Calculated properties

At the r2SCAN level, CaAg3In2 (space group C2/m) shows an intraband plasma frequency of 4.68 eV, a Fermi velocity v_F (rms) of 7.31 ×10⁵ m/s, a ρ·λ of 17.6 ×10⁻¹⁶ Ω m², a lowest Drude plasma frequency of 3.55 eV, an ω_p,max of 5.35 eV and an electrical resistivity times electron mean free path (ρ·λ) for transport along the best axis of 13.4 ×10⁻¹⁶ Ω m².